Simulation summary

Formula	Space group	System	Functional	Result
NiAs-type CuSn	-	-	r2SCAN meta-GGA	formation energy 0.01 eV/atom
Zn2SnAs2Te	P3m1	-	r2SCAN+rVV10	mass per unit volume 5.61 g/cm3; decomposition energy ΔE_d (compound minus competing phases) 42 meV/atom; cohesive energy 2.88 eV/atom; Fermi-level density of states 0.02 per eV per atom
Ruddlesden-Popper Ba2SnO4	I4/mmm	-	derived from G0W0@HSE06	band gap increase from HSE06 to G0W0 0.91 eV
MoSbO5	#9	-	r2SCAN+rVV10	mass per unit volume 5.56 g/cm3; decomposition energy ΔE_d (compound minus competing phases) 98 meV/atom; cohesive energy 5.06 eV/atom
Th4AuAs3	I4/mmm	-	r2SCAN+rVV10	elastic shear modulus 49 GPa; Young's modulus 128 GPa
SiB20P20	I41md	-	r2SCAN meta-GGA	elastic shear modulus 169 GPa; Young's modulus 379 GPa
Ni2Cu	#164	(10-10)-oriented surface	r2SCAN meta-GGA	γ_surf 2.21 J m⁻²
Ta2Bi2O	I4/mmm	-	r2SCAN+rVV10	net spin moment 0.00 μB per atom